## In3Os (P4_2/mnm)
r2SCANh results
calculated min. direct gap: 1.361 eV